DFT results

According to r2SCAN on HSE06 geometries, the point defect N_i in c-Si (charge 0, spin 1/2, about Cs symmetry, nucleus: Si with 1 N at 1.78 Å and 4 Si at 2.33 to 2.65 Å, 2.65 Å from the atom with the most spin) (remark: rough, as it's sensitive to the k-mesh; the isotropic part lacks core polarization) has an isotropic ²⁹Si hyperfine coupling a of -13.5 MHz and an axial ²⁹Si hyperfine coupling b (A∥ = a + 2b) of -2.23 MHz.